DFT results

At the r2SCAN+rVV10 level, cubic Rb3SbTe4 [I-43m] shows a magnetic moment of 0.00 μB per atom. According to RPA, on RPBE's structures, the (111) facet of orthorhombic Sn2RhMg [Cmcm] (sites: 2) has an adsorption energy of CO in the RPA of -0.67 eV. According to HSE06 hybrid DFT, triclinic Nb2CuNa3Sb2O12 [P-1] has a calculated least direct gap of 2.02 eV. According to r2SCAN meta-GGA, trigonal SnZnTeO6 [P312] has a magnetic moment of 0.00 μB per atom. According to r2SCAN+rVV10, Nd2GeS [C2/c] (remark: 4f moments left out) has a magnetic moment of 0.00 μB per atom. According to r2SCAN meta-GGA, triclinic Ru8Ba7O32 [P1] (remark: the magnetic order is undecided) has a size of the spin polarisation at Fermi level of 86 % and a lead of parallel spins over the best other order of 0.0 meV per magnetic atom. According to r2SCAN+rVV10, the (0001) facet of rhombohedral Te4O9 [R-3] has an ionization energy of 6.93 eV. At the HSE06 hybrid DFT level, monoclinic AgBa2Br3 [P21/m] shows a calculated band gap of 1.22 eV. According to r2SCAN meta-GGA, tetragonal Ti33Ge2Si13 [I422] has an energy above competing phases of 37 meV/atom and a cohesive energy of 5.28 eV/atom. At the r2SCAN meta-GGA level, orthorhombic TiSi2P2SeS [Pnma] shows a volume of 21.4 Å³ per atom. According to HSE06 hybrid DFT, tetragonal Cu3Ba2O6 [P42212] has a calculated band gap of 1.91 eV. According to r2SCAN meta-GGA, the (10-1) facet of monoclinic Sc3C2 [C2/m] has a surface energy of 1.25 J/m². According to r2SCAN meta-GGA, tetragonal PdMgLaGe2 [I-4m2] has a magnetic moment of 0.00 μB per atom. According to DFT (PBEsol), C40 TiSi2 [P6222] has a calculated band gap of 0.00 eV. In the lab, TiSi2 (ε) shows a band gap of 0 eV (metallic, no gap). According to r2SCAN meta-GGA, GaTi8N4 [I4/m] has a volume of 12.5 Å³ per atom. According to r2SCAN meta-GGA, monoclinic Hf2Au3LiO6 [C2/m] has a density of 10.48 g/cm³, an energy above competing phases of 100 meV/atom and a cohesive energy of 5.61 eV/atom. At the HSE06, as a correction to r2SCAN+rVV10 level, the (001) facet of monoclinic Bi5SbO20N4 [P2] shows an ionisation energy by HSE06 of 8.50 eV and an electron affinity by HSE06 at the most stable face of 5.27 eV. According to DFT (PBEsol), RbY4Ge5 [Cmcm] has a magnetic moment of 0.00 μB per atom. According to r2SCAN meta-GGA, rhombohedral PtIrNi2 [R-3m] has a formation energy of 0.00 eV per atom. According to HSE06 hybrid DFT, Ca6La5InGa18O6S36 [P1] has a calculated band gap with spin-orbit coupling of 2.70 eV, a density of 3.73 g/cm³ and an energy above competing phases of 18 meV/atom. According to r2SCAN+rVV10, orthorhombic Bi3Ba6O [Cmc21] (remark: the magnetic order is undecided) has a largest atomic moment of 0.04 μB, a magnetisation of 0.02 T and a size of the spin polarisation at Fermi level of 66 %. According to r2SCAN+rVV10, the (001) facet of orthorhombic Bi2Cs4O5 [Cmcm] has a surface energy of 0.32 J/m². According to r2SCAN meta-GGA, the (0001) facet of hexagonal Hf2CsTe3 [P-6m2] has a surface energy of 0.29 J/m². At the DFT (PBEsol) level, hexagonal V17TmB36 [P6/mmm] shows a density of 5.60 g/cm³, an energy above competing phases of 3 meV/atom and a states at Fermi level of 0.38 per eV per atom.